Q: What does r2SCAN+rVV10 give for KAc₂Te₃ [No. 194]?
A: The ΔEf is -1.75 eV/atom.

Q: What does r2SCAN meta-GGA give for YZrP₂ [No. 123]?
A: The mass density is 4.92 g/cm³, the energy relative to competing phases is 67 meV atom⁻¹, the cohesive energy Ec is 5.80 eV/atom and the DOS(EF) is 0.32 per eV per atom.

Q: What does RPBE give for the ErRuH₅(001) surface [No. 12]?
A: The H adsorption energy (RPBE) is 0.71 eV.

Task: estimate the r2SCAN+U result for PrNiF₆ [No. 2] (remark: 4f moments left out).
Answer: maximum local magnetic moment 0.92 μ_B, μ0M 0.00 T and energy advantage of parallel spin alignment over the best alternative arrangement -1 meV per magnetic atom